Simulation summary

Crystal & Symmetry & System & Functional & Remark & Result & experiment \\
\hline
hexagonal SiGe & P6$_{3}$mc, #186 & - & BLYP & - & computed smallest valence-to-conduction band gap at the same k-point 0.777 eV & - \\
chalcopyrite CuInSe$_{2}$ & - & external pressure of 1 GPa & r²SCANh & - & computed smallest valence-to-conduction band gap at the same k-point 0.673 eV & CuInSe2 (chalcopyrite, I-42d) at ambient pressure: band gap 1.04 eV (300 K) \\
hexagonal YZn$_{3}$N$_{3}$ & P6$_{3}$/mmc, #194 & - & DFT (r2SCAN) & - & directionally averaged hole effective mass (harmonic mean) 0.379 mₑ & - \\
monoclinic TiSiTa$_{2}$C$_{4}$ & P2/m, #10 & - & hybrid DFT (HSE06) & - & density of electronic states g(E) within roughly 0.2 eV on either side of the Fermi level 0.258 states/eV per atom & - \\
hexagonal Ti$_{3}$Ir$_{2}$CoAl$_{3}$ & P$\bar{6}$2m, #189 & - & DFT-PBEsol & - & density of electronic states g(E) within roughly 0.2 eV on either side of the Fermi level 0.520 states/eV per atom; spin polarization P close to the Fermi level 19.63 %; largest atomic spin magnetic moment 0.321 μB & - \\
o-HfO$_{2}$ & Pca2$_{1}$, #29 & +1% strain applied along the [100] axis & hybrid DFT (HSE06) & - & computed VBM–CBM gap 6.10 eV & unstrained HfO2 (monoclinic, P21/c): band gap 5.7 eV \\
monoclinic Ag$_{2}$In$_{2}$Se$_{3}$S & Pm, #6 & - & PET-OMat-S (machine-learned potential) & - & atomic volume 28.3 Å3/atom & - \\
monoclinic Ti$_{2}$Al$_{5}$ & C2/m, #12 & - & DFT-PBEsol & - & atomic volume 15.8 Å3/atom & - \\
orthorhombic CdHg$_{3}$ZnSe$_{5}$ & Imm2, #44 & external pressure of 2 GPa & DFT-PBEsol & - & lowest Γ-point phonon frequency excluding acoustic modes (imaginary reported as negative) 13.09 cm-1 & - \\
rhombohedral MoAg$_{2}$ & R$\bar{3}$m, #166 & - & hybrid DFT (HSE06) & - & ΔE$_{f}$ 0.50 eV/atom & - \\
Ir3Ru & Imm2 & - & r²SCAN+SOC & doubtful: it includes the strain energy of another functional's geometry & mixing energy relative to Ru and Ir in the P63/mmc structure -57.35 meV per atom & - \\
ScNbSe4 & P2/c & - & DFT (r2SCAN) & - & ΔE$_{f}$ -1.17 eV/atom & - \\